Simulation summary

Crystal, Space group, System, Functional, Remark, Result
HfO2 (amorphous) contacted on both sides by Ti3AlC(001), -, Al atom (bonded to 1 O at 1.82 Å and 8 Ti at 2.70 to 3.16 Å; bonded to the added O; in the electrode's outer plane) at interstitial O (1.8 Å into the amorphous HfO2 from the electrode's outer plane) in a stack, PBEsol ΔSCF on r2SCAN geometries, atoms' shifts narrowly missed their lab check; one small model of the interface; the stack's own moments are left out; the frozen core made Al's shifts 12% off in test molecules, core-level Al 2p binding-energy shift (relative to the same atom without the defect) 0.65 eV; initial-state part of the Al 2p shift (relative to the same atom without the defect) 0.42 eV; final-state (screening) part of the Al 2p shift (relative to the same atom without the defect) 0.23 eV
wurtzite aluminum nitride, "P63mc, No. 186", "C at the N position complexed with Ti at the Al position, charge 0, atom: Al with 3 N at 1.90 to 1.91 Å and 1 C at 1.94 Å, 1.9 Å from the defect", PBEsol ΔSCF on r2SCAN geometries, "such values missed their lab check, which had only other elements", core-level Al 2p binding-energy shift (relative to the perfect crystal) -0.45 eV